{"formula": "germanium (111), monolayer hydrogen-terminated (one H per top Ge atom), after 4.8 H per nm² are replaced by iodine", "case": "1.25 nm² cell", "xc": "r2SCAN+rVV10", "remark": "from a provisional projection", "arithmetic mean of the I-Ge ICOHP over added I atoms bonded to 1 Ge [eV]": -5.00, "mean ICOBI per I–Ge bond, added I with 1 Ge neighbours": 0.94}